{"compound": "orthorhombic InAl4P4Sb", "space_group": "Imm2, orthorhombic", "system": "at the lattice parameters of InAl4P4As", "method": "PBEsol", "bulk elastic modulus [GPa]": 91}
{"compound": "trigonal In3AlN2As2", "space_group": "P3m1, trigonal", "method": "PET-MAD-S 1.6 (machine-learned potential)", "remark": "doubtful: the cell is unstable against strain in DFT", "bulk elastic modulus [GPa]": 84}
{"compound": "cubic Ba2CdWO6", "space_group": "Fm-3m, cubic", "system": "at the lattice parameters of Ba2ZnWO6", "method": "r2SCAN", "bulk elastic modulus [GPa]": 205}
{"compound": "CSe2", "space_group": "Cmce", "system": "at 0.5 GPa", "method": "r2SCAN+D3(BJ)", "bulk elastic modulus [GPa]": 10}
{"compound": "tetragonal Nb5Cu", "space_group": "P4/mmm, tetragonal", "method": "PBEsol", "bulk elastic modulus [GPa]": 182}
{"compound": "tetragonal LuNb2Al4", "space_group": "I4/mmm, tetragonal", "method": "r2SCAN", "bulk elastic modulus [GPa]": 122}
{"compound": "cubic LiNbIrTl", "space_group": "F-43m, cubic", "system": "at the lattice parameters of LiNbIrAl", "method": "r2SCAN", "bulk elastic modulus [GPa]": 269}
{"compound": "PdB2SiO6", "space_group": "R-3", "method": "CHGNet 0.3.0 (machine-learned potential)", "bulk elastic modulus [GPa]": 166}